With scalar-relativistic PBE0, we obtain for an isolated pair of neutral O and Ru atoms (lowest electronic state found, head-on collision, by centre-of-mass energy) (remark: not checked against measurements) a distance of closest approach (at 1 eV) of 1.309 Å, a distance of closest approach (at 3 eV) of 1.264 Å, a distance of closest approach (at 10 eV) of 1.159 Å, a distance of closest approach (at 30 eV) of 1.013 Å, a distance of closest approach (at 100 eV) of 0.819 Å and a distance of closest approach (at 300 eV) of 0.641 Å.

With scalar-relativistic r2SCAN, we obtain for an isolated neutral Mg–Mo atom pair (lowest-energy state found, zero impact parameter, as a function of c.m. collision energy) (remark: not checked against measurements) a distance of closest approach (at 1 eV) of 2.204 Å, a distance of closest approach (at 3 eV) of 1.966 Å, a distance of closest approach (at 10 eV) of 1.603 Å, a distance of closest approach (at 30 eV) of 1.293 Å, a distance of closest approach (at 100 eV) of 0.993 Å and a distance of closest approach (at 300 eV) of 0.724 Å.

With scalar-relativistic CCSD(T), we obtain for an isolated neutral Si–Zn atom pair (lowest-energy state found, zero impact parameter, as a function of c.m. collision energy) (remark: not checked against measurements) a distance of closest approach (at 1 eV) of 1.841 Å, a distance of closest approach (at 3 eV) of 1.687 Å, a distance of closest approach (at 10 eV) of 1.440 Å, a distance of closest approach (at 30 eV) of 1.171 Å, a distance of closest approach (at 100 eV) of 0.895 Å and a distance of closest approach (at 300 eV) of 0.687 Å.

Calculations on an isolated pair of neutral B and Sr atoms (lowest electronic state found, head-on collision, by centre-of-mass energy) with scalar-relativistic MP2 (remark: not checked against measurements) yield a distance of closest approach (at 1 eV) of 1.958 Å, a distance of closest approach (at 3 eV) of 1.748 Å, a distance of closest approach (at 10 eV) of 1.374 Å, a distance of closest approach (at 30 eV) of 1.089 Å, a distance of closest approach (at 100 eV) of 0.817 Å and a distance of closest approach (at 300 eV) of 0.576 Å.

With scalar-relativistic MP2, we obtain for an isolated neutral Ge–Nb atom pair (lowest-energy state found, zero impact parameter, as a function of c.m. collision energy) (remark: not checked against measurements) a distance of closest approach (at 1 eV) of 1.822 Å, a distance of closest approach (at 3 eV) of 1.746 Å, a distance of closest approach (at 10 eV) of 1.578 Å, a distance of closest approach (at 30 eV) of 1.358 Å, a distance of closest approach (at 100 eV) of 1.091 Å and a distance of closest approach (at 300 eV) of 0.843 Å.

Calculations on an isolated neutral He–Pb atom pair (lowest-energy state found, zero impact parameter, as a function of c.m. collision energy) with scalar-relativistic Hartree-Fock (remark: not checked against measurements) yield a distance of closest approach (at 300 eV) of 0.4954 Å, a distance of closest approach (at 1000 eV) of 0.3132 Å and a distance of closest approach (at 3000 eV) of 0.1893 Å.

Calculations on an isolated neutral Br–Pb atom pair (lowest-energy state found, zero impact parameter, as a function of c.m. collision energy) with scalar-relativistic PBE0 (remark: not checked against measurements) yield a distance of closest approach (at 300 eV) of 0.964 Å, a distance of closest approach (at 1000 eV) of 0.715 Å and a distance of closest approach (at 3000 eV) of 0.520 Å.

Calculations on an isolated neutral Rb–Cd atom pair (lowest-energy state found, zero impact parameter, as a function of c.m. collision energy) with scalar-relativistic CCSD(T) (remark: not checked against measurements) yield a distance of closest approach (at 1000 eV) of 0.678 Å and a distance of closest approach (at 3000 eV) of 0.4773 Å.

With scalar-relativistic PBE0, we obtain for an isolated neutral Sn–Au atom pair (lowest-energy state found, zero impact parameter, as a function of c.m. collision energy) (remark: not checked against measurements) a distance of closest approach (at 1000 eV) of 0.762 Å and a distance of closest approach (at 3000 eV) of 0.561 Å.

With scalar-relativistic r2SCAN, we obtain for an isolated neutral Ne–Sb atom pair (lowest-energy state found, zero impact parameter, as a function of c.m. collision energy) (remark: not checked against measurements) a distance of closest approach (at 1 eV) of 2.303 Å, a distance of closest approach (at 3 eV) of 1.917 Å, a distance of closest approach (at 10 eV) of 1.509 Å, a distance of closest approach (at 30 eV) of 1.239 Å, a distance of closest approach (at 100 eV) of 0.977 Å and a distance of closest approach (at 300 eV) of 0.732 Å.

With scalar-relativistic ωB97M-V, we obtain for an isolated neutral Ne–Sr atom pair (lowest-energy state found, zero impact parameter, as a function of c.m. collision energy) (remark: not checked against measurements) a distance of closest approach (at 1 eV) of 2.117 Å, a distance of closest approach (at 3 eV) of 1.819 Å, a distance of closest approach (at 10 eV) of 1.513 Å, a distance of closest approach (at 30 eV) of 1.223 Å, a distance of closest approach (at 100 eV) of 0.911 Å and a distance of closest approach (at 300 eV) of 0.684 Å.

Calculations on an isolated neutral Ni–Pd atom pair (lowest-energy state found, zero impact parameter, as a function of c.m. collision energy) with scalar-relativistic ωB97M-V (remark: not checked against measurements) yield a distance of closest approach (at 1000 eV) of 0.607 Å and a distance of closest approach (at 3000 eV) of 0.4355 Å.

With scalar-relativistic LDA, we obtain for an isolated neutral B–Ge atom pair (lowest-energy state found, zero impact parameter, as a function of c.m. collision energy) (remark: not checked against measurements) a distance of closest approach (at 1 eV) of 1.405 Å, a distance of closest approach (at 3 eV) of 1.338 Å, a distance of closest approach (at 10 eV) of 1.192 Å, a distance of closest approach (at 30 eV) of 0.979 Å, a distance of closest approach (at 100 eV) of 0.722 Å and a distance of closest approach (at 300 eV) of 0.525 Å.

With scalar-relativistic CCSD(T), we obtain for an isolated neutral La–Tl atom pair (lowest-energy state found, zero impact parameter, as a function of c.m. collision energy) (remark: not checked against measurements) a distance of closest approach (at 300 eV) of 1.050 Å and a distance of closest approach (at 3000 eV) of 0.581 Å.

Calculations on an isolated neutral Na–I atom pair (lowest-energy state found, zero impact parameter, as a function of c.m. collision energy) with scalar-relativistic CCSD(T) (remark: not checked against measurements) yield a distance of closest approach (at 1 eV) of 1.912 Å, a distance of closest approach (at 3 eV) of 1.809 Å, a distance of closest approach (at 10 eV) of 1.587 Å, a distance of closest approach (at 30 eV) of 1.298 Å, a distance of closest approach (at 100 eV) of 1.001 Å and a distance of closest approach (at 300 eV) of 0.767 Å.

Calculations on an isolated neutral Mg–K atom pair (lowest-energy state found, zero impact parameter, as a function of c.m. collision energy) with scalar-relativistic LDA (remark: not checked against measurements) yield a distance of closest approach (at 1000 eV) of 0.4136 Å and a distance of closest approach (at 3000 eV) of 0.2509 Å.

With scalar-relativistic ωB97M-V, we obtain for the Cs + Cs system (two neutral atoms in free space) (lowest-energy state found, zero impact parameter, as a function of c.m. collision energy) (remark: not checked against measurements) a distance of closest approach (at 1 eV) of 2.911 Å, a distance of closest approach (at 3 eV) of 2.563 Å, a distance of closest approach (at 10 eV) of 2.165 Å, a distance of closest approach (at 30 eV) of 1.799 Å, a distance of closest approach (at 100 eV) of 1.396 Å and a distance of closest approach (at 300 eV) of 1.052 Å.

Calculations on an isolated neutral Se–Pb atom pair (lowest-energy state found, zero impact parameter, as a function of c.m. collision energy) with scalar-relativistic MP2 (remark: not checked against measurements; lacks spin-orbit coupling, which matters here) yield a distance of closest approach (at 1 eV) of 1.860 Å, a distance of closest approach (at 3 eV) of 1.800 Å, a distance of closest approach (at 10 eV) of 1.660 Å, a distance of closest approach (at 30 eV) of 1.459 Å and a distance of closest approach (at 100 eV) of 1.192 Å.

Calculations on the O + O system (two neutral atoms in free space) (lowest-energy state found, zero impact parameter, as a function of c.m. collision energy) with scalar-relativistic PBE0 (remark: not checked against measurements) yield a distance of closest approach (at 1 eV) of 0.921 Å, a distance of closest approach (at 3 eV) of 0.893 Å, a distance of closest approach (at 10 eV) of 0.826 Å, a distance of closest approach (at 100 eV) of 0.568 Å, a distance of closest approach (at 300 eV) of 0.4151 Å and a distance of closest approach (at 1000 eV) of 0.2492 Å.

With scalar-relativistic PBE0, we obtain for an isolated neutral Ti–Mo atom pair (lowest-energy state found, zero impact parameter, as a function of c.m. collision energy) (remark: not checked against measurements) a distance of closest approach (at 1000 eV) of 0.580 Å and a distance of closest approach (at 3000 eV) of 0.399 Å.

With scalar-relativistic PBE0, we obtain for an isolated pair of neutral Mo and Pb atoms (lowest electronic state found, head-on collision, by centre-of-mass energy) (remark: not checked against measurements) a distance of closest approach (at 300 eV) of 0.994 Å, a distance of closest approach (at 1000 eV) of 0.745 Å and a distance of closest approach (at 3000 eV) of 0.544 Å.

With scalar-relativistic CCSD(T), we obtain for an isolated neutral B–As atom pair (lowest-energy state found, zero impact parameter, as a function of c.m. collision energy) (remark: not checked against measurements) a distance of closest approach (at 1000 eV) of 0.3459 Å and a distance of closest approach (at 3000 eV) of 0.2081 Å.

Calculations on an isolated pair of neutral Be and Sc atoms (lowest electronic state found, head-on collision, by centre-of-mass energy) with scalar-relativistic CCSD(T) (remark: not checked against measurements) yield a distance of closest approach (at 30 eV) of 0.954 Å, a distance of closest approach (at 100 eV) of 0.693 Å, a distance of closest approach (at 300 eV) of 0.4605 Å, a distance of closest approach (at 1000 eV) of 0.2817 Å and a distance of closest approach (at 3000 eV) of 0.1595 Å.

Calculations on an isolated neutral Ir–Au atom pair (lowest-energy state found, zero impact parameter, as a function of c.m. collision energy) with scalar-relativistic LDA (remark: not checked against measurements) yield a distance of closest approach (at 300 eV) of 1.018 Å, a distance of closest approach (at 1000 eV) of 0.782 Å and a distance of closest approach (at 3000 eV) of 0.591 Å.